DFT results

Task: estimate the r²SCAN-L result for Hf replacing Bi (site 1 of 3) in Bi3InSe6 (space group Cm, no. 8) (1 in 9) (remark: doubtful).
Answer: net spin moment of the cell 0.996 μB

Task: estimate the PBEsol result for As replacing O (6-fold site) in tetragonal SrTiO3 (space group I4/mcm, no. 140) (1 in 24).
Answer: net spin moment of the cell 1 μB and largest spin moment on one atom 0.353 μB

Q: What does PBEsol give for a neutral Mg-on-Si antisite defect in Mg2Si (space group Fm-3m, no. 225) (48-atom cell) (remark: doubtful: the moment doesn't fit the electron count, so bands are partly filled on this k-mesh)?
A: The net spin moment of the cell is 1.024 μB and the largest spin moment on one atom is 0.038 μB.

Q: What does r2SCAN give for Pd replacing Ge in orthorhombic MgGeN2 (space group Pna21, no. 33) (1 in 8)?
A: The net spin moment of the cell is 1.999 μB and the largest spin moment on one atom is 0.806 μB.

Q: What does PBEsol give for a neutral Cd vacancy in a sheet of CdAt2 (36-atom cell) (remark: doubtful: the moment doesn't fit the electron count, so bands are partly filled on this k-mesh)?
A: The net spin moment of the cell is 1.006 μB and the largest spin moment on one atom is 0.078 μB.

Q: What does r²SCAN+D3(BJ) give for Si substituting for Al (next to 1 As and 3 P) in In2Al2P3As (space group P3m1) (1 in 8) (remark: doubtful: the moment doesn't fit the electron count, so bands are partly filled on this k-mesh)?
A: The net spin moment of the cell is 0.556 μB and the largest spin moment on one atom is 0.115 μB.

Task: estimate the r2SCAN result for a neutral Ge-site vacancy in SrGeN2 (space group I-42d, no. 122) (32-atom cell).
Answer: net spin moment of the cell 4 μB and largest spin moment on one atom 0.573 μB

Q: What does r²SCAN+D3(BJ) give for a neutral O-site vacancy (site 5 of 6) in Bi4V2O11 (space group P-1, no. 2) (34-atom cell)?
A: The net spin moment of the cell is 2 μB and the largest spin moment on one atom is 1.462 μB.

Task: estimate the r2SCAN result for a neutral P vacancy (next to 1 B) in Ga3Al2B3P8 (space group P222) (32-atom cell).
Answer: net spin moment of the cell 0.994 μB and largest spin moment on one atom 0.159 μB

Q: What does PBEsol give for Sn replacing Al in LuAlB2O6 (space group R-3, no. 148) (1 in 4)?
A: The net spin moment of the cell is 0.998 μB and the largest spin moment on one atom is 0.252 μB.

Task: estimate the SCAN result for Hf replacing Sn in Sn2TiO4 (space group P42/mbc, no. 135) (1 in 8).
Answer: net spin moment of the cell 2 μB and largest spin moment on one atom 0.468 μB

Task: estimate the mTASK result for vanadium replacing Ti in TiSe2O6 (space group R3, no. 146) (1 in 4).
Answer: net spin moment of the cell 1 μB and largest spin moment on one atom 1.164 μB